{"compound": "HfTaN", "space_group": "No. 129", "method": "r2SCAN meta-GGA", "density [g/cm³]": 14.72, "energy above competing phases [meV/atom]": 52, "cohesive energy [eV/atom]": 7.62, "states at Fermi level [per eV per atom]": 0.45}
{"compound": "CaTi2N3", "space_group": "P-3m1", "method": "r2SCAN meta-GGA", "density [g/cm³]": 4.58, "energy above competing phases [meV/atom]": 14, "cohesive energy [eV/atom]": 6.03, "states at Fermi level [per eV per atom]": 0.28}
{"compound": "Zr5Ge3", "space_group": "No. 193", "method": "r2SCAN meta-GGA", "density [g/cm³]": 7.04, "energy above competing phases [meV/atom]": -13, "cohesive energy [eV/atom]": 5.88, "states at Fermi level [per eV per atom]": 0.42, "measured": "density 7.29 g/cm³ (Mn5Si3 type, x-ray density)"}
{"compound": "Ra3Cr2Se6", "space_group": "No. 167", "method": "r2SCAN meta-GGA", "density [g/cm³]": 6.64, "energy above competing phases [meV/atom]": 19, "cohesive energy [eV/atom]": 4.00}
{"compound": "HgAs2", "space_group": "No. 194", "method": "r2SCAN meta-GGA", "density [g/cm³]": 6.91, "energy above competing phases [meV/atom]": 9, "cohesive energy [eV/atom]": 2.05}
{"compound": "Ti2ZnIn", "space_group": "No. 123", "method": "DFT (PBEsol)", "density [g/cm³]": 6.89, "energy above competing phases [meV/atom]": 2, "states at Fermi level [per eV per atom]": 1.00}
{"compound": "Y5N4", "space_group": "No. 164", "method": "r2SCAN meta-GGA", "density [g/cm³]": 5.50, "energy above competing phases [meV/atom]": 21, "cohesive energy [eV/atom]": 6.14, "states at Fermi level [per eV per atom]": 0.21}
{"compound": "Janus SnSeS", "space_group": "P3m1", "method": "r²SCAN+rVV10", "density [g/cm³]": 5.15, "energy above competing phases [meV/atom]": 14, "cohesive energy [eV/atom]": 3.55}
{"compound": "K2Sb4S7", "space_group": "No. 15", "method": "r²SCAN+rVV10", "density [g/cm³]": 3.75, "energy above competing phases [meV/atom]": -5, "cohesive energy [eV/atom]": 3.33}
{"compound": "Ti6IrAu", "space_group": "No. 200", "method": "r2SCAN meta-GGA", "density [g/cm³]": 8.72, "energy above competing phases [meV/atom]": 3, "cohesive energy [eV/atom]": 5.33, "states at Fermi level [per eV per atom]": 0.73}
{"compound": "Hf3TaC4", "space_group": "R-3m", "method": "r2SCAN meta-GGA", "density [g/cm³]": 13.11, "energy above competing phases [meV/atom]": 10, "cohesive energy [eV/atom]": 8.20, "states at Fermi level [per eV per atom]": 0.20}
{"compound": "MgMo2O7", "space_group": "No. 13", "method": "r²SCAN+U", "density [g/cm³]": 3.58, "energy above competing phases [meV/atom]": 47}
{"compound": "I-Cu2WSe4", "method": "r²SCAN+rVV10", "density [g/cm³]": 6.32, "energy above competing phases [meV/atom]": 2, "cohesive energy [eV/atom]": 4.28}
{"compound": "Zr4GaC2", "space_group": "Cmcm", "method": "r2SCAN meta-GGA", "density [g/cm³]": 6.60, "energy above competing phases [meV/atom]": 30, "cohesive energy [eV/atom]": 6.66, "states at Fermi level [per eV per atom]": 0.47}
{"compound": "inverse spinel MgIn2O4", "space_group": "No. 74", "method": "r²SCAN+rVV10", "density [g/cm³]": 6.07, "energy above competing phases [meV/atom]": 38, "cohesive energy [eV/atom]": 4.83}
{"compound": "Sc7Sn3N2", "space_group": "No. 139", "method": "r2SCAN meta-GGA", "density [g/cm³]": 5.02, "energy above competing phases [meV/atom]": 15, "cohesive energy [eV/atom]": 5.18, "states at Fermi level [per eV per atom]": 0.52}
{"compound": "SnAs4O12", "space_group": "No. 60", "method": "r2SCAN meta-GGA", "density [g/cm³]": 4.38, "energy above competing phases [meV/atom]": 40, "cohesive energy [eV/atom]": 4.19}
{"compound": "Y2ScN3", "space_group": "No. 164", "method": "r²SCAN+rVV10", "density [g/cm³]": 5.44, "energy above competing phases [meV/atom]": 51, "cohesive energy [eV/atom]": 6.61}
{"compound": "V2IrC", "space_group": "No. 194", "method": "r2SCAN meta-GGA", "density [g/cm³]": 11.16, "energy above competing phases [meV/atom]": 11, "cohesive energy [eV/atom]": 6.62, "states at Fermi level [per eV per atom]": 0.62}
{"compound": "ScAg2", "space_group": "No. 139", "method": "r2SCAN meta-GGA", "density [g/cm³]": 7.78, "energy above competing phases [meV/atom]": -56, "cohesive energy [eV/atom]": 3.54, "states at Fermi level [per eV per atom]": 0.37}
{"compound": "MgHgSeS", "space_group": "No. 156", "method": "r²SCAN+rVV10", "density [g/cm³]": 5.43, "energy above competing phases [meV/atom]": 99, "cohesive energy [eV/atom]": 2.96}
{"compound": "TiVS3", "space_group": "No. 11", "method": "r2SCAN meta-GGA", "density [g/cm³]": 3.69, "energy above competing phases [meV/atom]": 52, "cohesive energy [eV/atom]": 5.06, "states at Fermi level [per eV per atom]": 0.25}
{"compound": "BaTa2O6", "space_group": "No. 162", "method": "r2SCAN meta-GGA", "density [g/cm³]": 7.02, "energy above competing phases [meV/atom]": 17, "cohesive energy [eV/atom]": 7.15, "measured": "BaTa2O6 (hexagonal, P6/mmm): density 7.65 g/cm³ (experimental density)"}
{"compound": "Sr4RhPt", "space_group": "C2/c", "method": "r2SCAN meta-GGA", "density [g/cm³]": 5.54, "energy above competing phases [meV/atom]": 11, "cohesive energy [eV/atom]": 3.50, "states at Fermi level [per eV per atom]": 0.44}